Calculated properties

crystal; space group; method; calculated band gap [eV]
AgCd2AlSe4; Cm, No. 8; HSE; 1.2
PSiF7; P-1, No. 2; B3LYP; 5.5